Computed values

pristine TiN(100), reaction MoO2Cl2 → MoO2Cl* + Cl* at a full inhibitor layer of HCOOH (bound by HCOOH → CHO2* + ½ H2; 5.6 per nm²), 1.78 nm² supercell, gas pressure 10 Pa
functional: transition-state theory on rev-vdW-DF2//r2SCAN+rVV10
remark: not checked against measurements; from a constrained structure, not a true saddle; other bonds change too; the inhibitors move aside, over an unknown barrier; the product can fall back, so it assumes a further step that takes 1 s; with estimated vibrations
log10 of the net rate per site in s⁻¹, ignoring competing reactions (250 °C): -17.4
log10 of the net rate per site in s⁻¹, ignoring competing reactions (400 °C): -15.9
log10 of the net rate per site in s⁻¹, ignoring competing reactions (550 °C): -15.6

pristine Mo(110), reaction [C2H3O]* + Hf(NMe2)4 → NMe2* + [C2H3O]Hf(NMe2)3* (Hf(NMe2)4 = tetrakis(dimethylamido)hafnium) at a full inhibitor layer of acetic acid (bound by AcOH → C2H3O* + O* + ½ H2; 3.9 per nm²), 1.54 nm² supercell, gas pressure 10 Pa
functional: transition-state theory on rev-vdW-DF2//r2SCAN+rVV10
remark: not checked against measurements; the product can fall back, so it assumes a further step that takes 1 s; with estimated vibrations
log10 of the net rate per site in s⁻¹, ignoring competing reactions (150 °C): -14.8
log10 of the net rate per site in s⁻¹, ignoring competing reactions (250 °C): -15.7
log10 of the net rate per site in s⁻¹, ignoring competing reactions (350 °C): -16.2

a-HfO$_2$ with an OH site density of 6.7 sites/nm², reaction O-H* + Hf(NEtMe)4 → O-Hf(NEtMe)3* + HNEtMe (Hf(NEtMe)4 = tetrakis(ethylmethylamido)hafnium) at a full inhibitor layer of (dimethylamino)trimethylsilane (bound by SiMe3(NMe2) + H* → SiC3H9* + C2H7N; 2.5 per nm²), less one molecule per cell,, 1.19 nm² supercell, gas pressure 10 Pa
functional: transition-state theory on HSE06-D3(BJ)//r2SCAN+rVV10
remark: not checked against measurements; crowded by its periodic images; one patch of a glass that a learned potential made; the top may be a constrained point on the way into the layer; with estimated vibrations
log10 of the net rate per site in s⁻¹, ignoring competing reactions (150 °C): -0.4
log10 of the net rate per site in s⁻¹, ignoring competing reactions (250 °C): -1.9
log10 of the net rate per site in s⁻¹, ignoring competing reactions (350 °C): -3.0

a-SiO$_2$ with an OH site density of 4.1 sites/nm², reaction O-H* + HfCp(OMe)3 → O-Hf(C5H5)(OMe)2* + MeOH (HfCp(OMe)3 = (cyclopentadienyl)trimethoxohafnium) at a full inhibitor layer of bis(dimethylamino)dimethylsilane (bound by SiMe2(NMe2)2 + H* → SiC4H12N* + C2H7N; 2.1 per nm²), 1.45 nm² supercell, gas pressure 10 Pa
functional: transition-state theory on optB88-vdW//r2SCAN+rVV10
remark: not checked against measurements; one patch of a glass that a learned potential made; the slab has a lower form; with estimated vibrations
log10 of the net rate per site in s⁻¹, ignoring competing reactions (150 °C): -2.9
log10 of the net rate per site in s⁻¹, ignoring competing reactions (250 °C): -3.5
log10 of the net rate per site in s⁻¹, ignoring competing reactions (350 °C): -3.9

hydroxylated m-ZrO$_2$(-111), bridging OH coverage 4.5 nm⁻², reaction C4H12NSi* + H2 → C4H13NSi + H* at a full inhibitor layer of bis(dimethylamino)dimethylsilane (bound by SiMe2(NMe2)2 + H* → SiC4H12N* + C2H7N; 2.3 per nm²), 1.33 nm² supercell, gas pressure 10 Pa
functional: transition-state theory on HSE06-D3(BJ)//r2SCAN+rVV10
remark: r2SCAN+rVV10 missed its lab check on layers' densities and losses; a higher saddle may lie on the way
log10 of the net rate per site in s⁻¹, ignoring competing reactions (150 °C): -18.5
log10 of the net rate per site in s⁻¹, ignoring competing reactions (250 °C): -14.4
log10 of the net rate per site in s⁻¹, ignoring competing reactions (350 °C): -11.7
log10 of the net rate per site in s⁻¹, ignoring competing reactions (450 °C): -9.8

pristine W(110), reaction [C2H5O]* + Ru(tmm)(CO)3 → [C2H5O]Ru(tmm)(CO)2* + CO (Ru(tmm)(CO)3 = tricarbonyl(trimethylenemethane)ruthenium) at a full inhibitor layer of ethanol (bound by EtOH → C2H5O* + ½ H2; 6.7 per nm²), less one molecule per cell,, 1.48 nm² supercell, gas pressure 10 Pa
functional: transition-state theory on rev-vdW-DF2//r2SCAN+rVV10
remark: not checked against measurements; from a constrained structure, not a true saddle; the final products' energy is unknown; the reference layer relaxed to a lower form; with estimated vibrations
log10 of the net rate per site in s⁻¹, ignoring competing reactions (150 °C): -50.4
log10 of the net rate per site in s⁻¹, ignoring competing reactions (250 °C): -41.5
log10 of the net rate per site in s⁻¹, ignoring competing reactions (350 °C): -35.3

a-Al$_2$O$_3$ with an OH site density of 7.2 sites/nm², reaction [C5HF6O2]* + Mo(CO)6 → [C5HF6O2]Mo(CO)5* + CO at a full inhibitor layer of hexafluoroacetylacetone (enol) (bound by Hhfac + OH* → C5HO2F6* + H2O; 2.7 per nm²), 1.11 nm² supercell, gas pressure 10 Pa
functional: transition-state theory on optB88-vdW//r2SCAN+rVV10
remark: not checked against measurements; from a constrained structure, not a true saddle; one patch of a glass that a learned potential made; the slab has a lower form; with estimated vibrations
log10 of the net rate per site in s⁻¹, ignoring competing reactions (150 °C): -16.5
log10 of the net rate per site in s⁻¹, ignoring competing reactions (250 °C): -13.4
log10 of the net rate per site in s⁻¹, ignoring competing reactions (350 °C): -11.3

pristine Ru(0001), reaction MoCl5 → MoCl4* + Cl* at a full inhibitor layer of butanal (bound by butanal → C4H7O* + ½ H2; 3.8 per nm²), 1.57 nm² supercell, gas pressure 10 Pa
functional: transition-state theory on rev-vdW-DF2//r2SCAN+rVV10
remark: not checked against measurements; a higher saddle may lie on the way; from a constrained structure, not a true saddle; the adsorbed precursor is ionized, so this holds only at about one per cell; the inhibitors move aside, over an unknown barrier; the product can fall back, so it assumes a further step that takes 1 s; the top may be a constrained point on the way into the layer; with estimated vibrations
log10 of the net rate per site in s⁻¹, ignoring competing reactions (250 °C): 3.2
log10 of the net rate per site in s⁻¹, ignoring competing reactions (400 °C): -0.6
log10 of the net rate per site in s⁻¹, ignoring competing reactions (550 °C): -3.1

amorphous Si$_3$N$_4$ surface with 4.3 NH$_2$ nm⁻² and 4.3 NH nm⁻², reaction [C5H7O2]* + MoOF4 → F* + [C5H7O2]MoOF3 at a full inhibitor layer of acetylacetone (enol) (bound by Hacac + NH2* → C5H7O2* + NH3; 3.4 per nm²), 1.16 nm² supercell, gas pressure 10 Pa
functional: transition-state theory on HSE06-D3(BJ)//r2SCAN+rVV10
remark: not checked against measurements; its edge-sharing tetrahedra may be unusually reactive; one patch of a glass that a learned potential made; the slab has a lower form; with estimated vibrations
log10 of the net rate per site in s⁻¹, ignoring competing reactions (250 °C): -21.3
log10 of the net rate per site in s⁻¹, ignoring competing reactions (400 °C): -16.3
log10 of the net rate per site in s⁻¹, ignoring competing reactions (550 °C): -13.0

pristine Cu(111), reaction [C5H4N]* + Hf(OtBu)4 → OtBu* + [C5H4N]Hf(OtBu)3* (Hf(OtBu)4 = tetrakis(tert-butoxo)hafnium) at a full inhibitor layer of pyridine (bound by pyridine → C5H4N* + ½ H2; 4.7 per nm²), less one molecule per cell,, 1.48 nm² supercell, gas pressure 10 Pa
functional: transition-state theory on optB88-vdW//r2SCAN+rVV10
remark: not checked against measurements; a surface atom is drawn up, over an unknown barrier; from a constrained structure, not a true saddle; the final products' energy is unknown; with estimated vibrations
log10 of the net rate per site in s⁻¹, ignoring competing reactions (150 °C): -23.7
log10 of the net rate per site in s⁻¹, ignoring competing reactions (250 °C): -20.0
log10 of the net rate per site in s⁻¹, ignoring competing reactions (350 °C): -17.5

dimerized Si(100)-(2×1) surface saturated with one Cl atom per dimer atom, reaction SiH3Cl → SiH3* + Cl* (opening one of the surface's Si-Si bonds), 1.18 nm² supercell, gas pressure 10 Pa
functional: transition-state theory on HSE06-D3(BJ)//r2SCAN+rVV10
remark: r2SCAN+rVV10 missed its lab check on sticking probabilities; the product can fall back, so it assumes a further step that takes 1 s; with estimated vibrations
log10 of the net rate per site in s⁻¹, ignoring competing reactions (150 °C): -31.6
log10 of the net rate per site in s⁻¹, ignoring competing reactions (250 °C): -27.7
log10 of the net rate per site in s⁻¹, ignoring competing reactions (350 °C): -25.3
log10 of the net rate per site in s⁻¹, ignoring competing reactions (450 °C): -23.6

amorphous WO3 with 4.1 OH per nm² (a model of tungsten's native oxide), reaction O-H* + MoOCl4 → O-MoOCl3* + HCl, 1.46 nm² cell, gas at 10 Pa
functional: transition-state theory on optB88-vdW//r2SCAN+rVV10
remark: r2SCAN+rVV10 missed its lab check on sticking probabilities; a lower path may exist; one patch of a glass that a learned potential made; the saddle may be that of another motion
log10 of the net rate per site in s⁻¹, ignoring competing reactions (150 °C): 2.5
log10 of the net rate per site in s⁻¹, ignoring competing reactions (250 °C): 2.1
log10 of the net rate per site in s⁻¹, ignoring competing reactions (350 °C): 1.7
log10 of the net rate per site in s⁻¹, ignoring competing reactions (450 °C): 1.5